Computed values

## HgI2(10-12) slab in P-3m1
r2SCAN+rVV10 results
surface energy σ: 0.20 J m-2

## Ni3SnO5 in P21/m
r2SCAN+U+rVV10 results
volumetric mass density: 6.77 g/cm^3
decomposition energy (negative if stable): 43 meV/atom

## CaVC in P4/nmm
r²SCAN results
magnetic moment: 0.00 Bohr magnetons per atom

## LuScVFe3 in P213
r²SCAN results
heat of formation: -0.10 eV/atom

## Cs2CuF6 in I4/mmm
HSE results
calculated band-gap energy: 2.15 eV

## LaSn3Si3 in Cmc21
r²SCAN results
heat of formation: -0.07 eV/atom

## OsSb2O7 in Pnna
r2SCAN+rVV10 results
magnetic moment: 0.00 Bohr magnetons per atom

## Rb3Na2SiP3 in Pnma
LAK results
volumetric mass density: 2.63 g/cm^3

## La10ThCoNiSb11 in P1
r²SCAN results
cohesion energy: 4.78 eV/atom
total DOS at the Fermi energy: 0.24 per eV per atom

## ZrNb2O7 in Cm
r2SCAN+rVV10 results
volume per atom: 14.1 A^3/atom

## Ca3HfO5 in P63/mmc
r²SCAN results
calculated band-gap energy: 0.45 eV

## Ca2GaSnN3 in Cm
r²SCAN results
calculated direct gap E_g^dir: 1.55 eV

## RbCuMnSe2 in I-4m2
r²SCAN results
energy gain of the lowest magnetic state found (collinear or noncollinear) over the trial's own order: 0.0 meV per magnetic atom
energy lowering due to spin noncollinearity with the structure frozen: 0.0 meV per magnetic atom
E(lowest collinear) − E(noncollinear): 0.0 meV per magnetic atom
E(lowest coplanar or collinear) − E(noncoplanar): 0.0 meV per magnetic atom
ΔE = E(FM) − E(lowest order, noncollinear included): 123 meV per magnetic atom
μ₀M (noncollinearity allowed): 0.00 T

## CaLuV2O6 in P21
r2SCAN+U results
remark: the magnetic order is undecided
magnetic moment: 0.30 Bohr magnetons per atom

## SrAg5Bi3 in Pnma
r²SCAN results
heat of formation: -0.13 eV/atom

## Cu12Si12O37 in P1
r2SCAN+U results
volume per atom: 15.3 A^3/atom

## AgAsO3 in C2/c
r²SCAN results
heat of formation: -0.95 eV/atom

## Ti4Mn6AlGe in P-3m1, j: 0.92, double counting: fixed, bands: pbesol, kelvin: 600
PBEsol+DMFT at 600 K with J = 0.92 eV and a fixed double counting, paramagnetic results
DMFT gap in the paramagnetic phase: 0.0 eV
mass enhancement m*/m from DFT+DMFT: 1.83
DMFT electronic specific heat coefficient per formula unit: 43.4 mJ/(mol K²)
maximum persistent local magnetic moment along one axis in the paramagnetic state (DMFT): 0.77 Bohr magnetons
maximum DMFT instantaneous local moment √⟨m_z²⟩: 2.24 Bohr magnetons

## CrFeGe in P-3m1
r²SCAN results
heat of formation: 0.02 eV/atom

## MgAg4 in P21/m
r2SCAN+rVV10 results
heat of formation: -0.10 eV/atom

## FeRu3Al2 in P4/mmm
r²SCAN results
volume per atom: 13.1 A^3/atom

## FeSi-type RuSi in P213
r²SCAN results
volume per atom: 13.0 A^3/atom

## W2S5 in P1
r2SCAN+rVV10 results
volume per atom: 19.9 A^3/atom

## LaHf4Mo2 in C2/m
r²SCAN results
volume per atom: 21.9 A^3/atom

## LiHfPtGa in F-43m
r²SCAN results
calculated band-gap energy: 1.56 eV

## SrLa2MoO7 in P21/c
HSE results
magnetic moment: 0.00 Bohr magnetons per atom

## Y3V4Ni2 in Fddd
r²SCAN results
volume per atom: 18.4 A^3/atom

## zincblende LiI
r2SCAN+rVV10 results
magnetic moment: 0.00 Bohr magnetons per atom

## Sr2Y2CP2 in P4/nmm
r²SCAN results
heat of formation: -1.10 eV/atom

## Ag3GaI4 in Pmna
r2SCAN+rVV10 results
volumetric mass density: 5.49 g/cm^3
cohesion energy: 2.50 eV/atom

## γ-MnO(OH)
r2SCAN+U results
largest site-resolved magnetic moment: 3.33 Bohr magnetons
magnetization: 0.00 T
energy by which FM order is favored over the best competing order: -37 meV per magnetic atom

## Ba2MoSnAs4 in P21
r²SCAN results
volumetric mass density: 5.66 g/cm^3
cohesion energy: 3.70 eV/atom
total DOS at the Fermi energy: 0.404 per eV per atom